reaction Rh(EtCp)(cod)* + O* → Rh(cyclo[CCH2CH2CHCHCH2CH2CH])(EtCp)* + OH* on Rh(211) precovered with 7.9 O per nm², 1.78 nm² cell, cod: 1,5-cyclooctadiene / rev-vdW-DF2 (remark: this method missed its lab check on clean surfaces' barriers; the layer rearranges into a higher form than its reference, and a lower one may exist; the barrier may be too high, as the path starts above the reactants' lowest state; the surface itself rearranges) / activation barrier with respect to the separately adsorbed reactants: 1.71 eV
aqueous-phase process [Mn(C2H3O2)(H2O)4]⁺ + H2O → [Mn(C2H3O2)(OH)(H2O)4] + H⁺, ligand, in any protonation state: acetate / ωB97M-V/SMD//B3LYP-D4 with no outer waters and a literature proton hydration energy (remark: this method missed its lab check; the method's mean absolute error on like measurements is 4.1 log units) / negative base-10 logarithm of the acid dissociation constant at 25 °C: 12.1 / ΔrG° at 25 °C: 69.2 kJ/mol
GaAs, tungsten dopant on a gallium site (WGa), charge 0, spin 1/2, about D2d symmetry, nucleus: As with 4 Ga at 2.45 to 2.46 Å, 4.7 Å from the atom with the most spin, mean of 4 alike / PBEsol on HSE06 geometries (remark: the ground state is unsure; the isotropic part lacks core polarization; in a test radical the isotropic part was over 25% off the all-electron value) / ⁷⁵As isotropic hfcc: 6.00 MHz / b(⁷⁵As) (anisotropic hf term, A∥ = a + 2b): 0.78 MHz
GaSb, chromium dopant on a gallium site (CrGa), lowest-energy configuration for each charge state / HSE06 hybrid DFT (remark: not checked against measurements) / relaxation volume for q = -1, EF at the VBM: 3.8 Å^3 / relaxation volume in charge state -1 with the Fermi level at the conduction band minimum: -20.8 Å^3 / lower bound over defect orientations of the formation energy change per unit tensile biaxial strain in the (001) plane, charge -1, Fermi level at VBM: -73 meV/% / maximum dE_f/dε over defect orientations for biaxial tensile strain in the (001) plane, q = -1, EF at the VBM: 15 meV/% / lowest slope of formation energy vs. tensile strain among defect orientations, uniaxial stress along [110], charge -1, Fermi level at the valence band maximum: -36 meV/% / max. dE_f/dε over orientations (uniaxial stress ∥ [110], tensile ε > 0, q = -1, EF = E_VBM): 7 meV/%
Al8SbAs7 (F-43m), Si on Sb's site, an ordered alloy, in the growth that favours it most, with chemical potentials relative to the elements of 0 eV for Si and -0.54 eV for Sb / r²SCAN with HSE06 band edges (remark: not checked against measurements) / formation energy (charge 0, Fermi level at VBM): 1.15 eV / formation energy (charge -1, Fermi level at VBM): 1.32 eV / defect formation energy E^f for a mid-gap Fermi level: 0.50 eV
clean Cu(111) surface, surface Cu atom (bonded to 9 Cu, and to Ti of the adsorbate; level with the adsorbate-free surface's top heavy atom) beside intact adsorbed Ti(OMe)4, surface coverage 1.14 nm⁻² / r²SCAN ΔSCF on r²SCAN+rVV10 geometries (remark: its lab check passed, but had no case like this) / Cu 2p3/2 binding energy (referenced to the Fermi level, calibrated to one measured line): 932.62 eV / Cu 2p3/2 chemical shift referenced to the substrate's own Cu 2p3/2 line: -0.19 eV / initial-state Cu 2p3/2 chemical shift referenced to the substrate signal: -0.29 eV / screening component of the substrate-referenced copper 2p3/2 binding-energy shift: 0.10 eV
clean Si(001)-(2×1) surface, reaction GeH3Cl(g) → GeH3* + Cl* (dissociative adsorption; the two halves go to facing atoms of two dimer rows) at whichever two nearby dimer atoms give the lowest path (bare Si and bare Si), surface cell area 2.36 nm² / HSE06-D3(BJ)//r²SCAN+rVV10 (remark: r2SCAN+rVV10 missed its lab check on barriers; a state with two lone dangling bonds may have a lower, spin-polarized form; the saddle may be that of another motion) / activation energy with respect to the adsorbed reactant: 0.11 eV / ΔE‡_overall, largest rise from any state to a subsequent one: 0.11 eV
reaction Al(CH3CH(CH2)CH3)Cl* → AlCl* + CH3CH(CH2)CH3* on Al/Cu-terminated θ-CuAl2(101) / r²SCAN+rVV10//rev-vdW-DF2 (remark: the same calculation in rev-vdW-DF2 missed its lab check) / energy barrier for the surface reaction from the adsorbed initial state: 0.54 eV
the reaction Al(N(CH3)2)2I* → Al(N(CH3)2)I* + N(CH3)2* on Al/Cu-terminated η2-CuAl(001) (axes b < c < a) / harmonic transition-state theory on optB88-vdW//rev-vdW-DF2 (remark: the same calculation in rev-vdW-DF2 missed its lab check on barriers; the barrier may be too low, as DFT didn't follow the whole path) / log10(k1/s⁻¹), forward step, T = 200 °C: 2.1 / log10(k1/s⁻¹), forward step, T = 300 °C: 4.2 / log10(k1/s⁻¹), forward step, T = 400 °C: 5.6 / log10(k_rev/s⁻¹) at 300 °C, per site at unit coverages: 6.1 / log10 of the reaction probability per incident gas molecule at 300 °C: 0.0
amorphous In-Ga-O with In:Ga = 1:1, O vacancy holding one H (charge 0; as H on metal; the missing O was bonded to 2 In and 1 Ga; nearest metals Ga at 2.0 Å, In at 2.0 Å, In at 2.1 Å, In at 3.7 Å and Ga at 3.7 Å) / LAK on r²SCAN geometries (remark: not checked against measurements; a learned potential made the glass; it may ionize in a larger cell; this form is never the stable one in HSE06) / square root of the second central moment of the full EPR spectrum due to In, Ga and H hyperfine interactions: 124.0 mT / residual In, Ga and H hyperfine-induced ESR width without the dominant nucleus (SD of the full spectrum about its centre): 28.9 mT / participation ratio (PR) of the spin density as a fraction of a roughly 180-atom cell: 0.027
amorphous MgSiO3, reaction Si-O + HBr → Si-Br + H-O of one molecule with one Si-O bond, at one 1.66 Å bond picked for a low transition state and for a low product, with the attacked Si bonded to 4 O, and the leaving O to 1 Si and 2 Mg at angles of 93° and 115° to the bond / r²SCAN+rVV10 (remark: this method missed its lab check on reaction energies; a learned potential made the glass; other bonds change too; the search is unsure in glasses with a metal; the molecule splits at another bond first; the attacked bond doesn't fully break; counted from a lower form of the glass) / ΔG_rxn (25 °C, each gas at 1 bar): 1.08 eV / ΔG_rxn (400 °C, each gas at 1 bar): 1.65 eV / ΔG_rxn (900 °C, each gas at 1 bar): 2.39 eV
unsupported (011) nanosheet comprising 8 cationic layers of orthorhombic Pbcn-Hf0.5Zr0.5O2, Miller indices referred to a 4.9 × 5.7 × 5.2 Å cell, alternating Hf and Zr planes, 3 H2O adsorbed per 38 Å² cell on each surface / r²SCAN+rVV10 (remark: the same calculation in HSE06 missed its lab check; sensitive to the arrangement of H; the k-mesh can miss a band edge) / E_vac − E_VBM(bulk) on the side with the higher vacuum level: 6.74 eV / bulk-referenced ionization potential on the side with the lower vacuum level: 6.50 eV